Simulation summary

The (100) face of PbFCl-type BaHCl (4.3 Å slab) was studied in PBEsol, where its calculated electronic band gap equals 3.79 eV.

In experiments on bulk PdSb2 (Pa-3), the band gap is 0 eV (a metal, no gap). The (111) surface of PdSb2 in Pa-3 (11.2 Å film) was studied in PBE, where its calculated electronic band gap equals 0.00 eV.